DFT results

Crystal, Space group, System, Method, Shortest S-N interatomic distance [Å], Shortest S-W interatomic distance [Å], off-center displacement of S from the vacancy at the nearest ideal N site [Å]
WN, Pm-3m, "S migration by the interstitial mechanism, at rest S takes a site of N and pushes that atom out, at the highest saddle for diffusion in three dimensions, S next to 5 N and 4 W, host N displaced off the lattice sites", r2SCAN, 2.03, 2.35, 0.98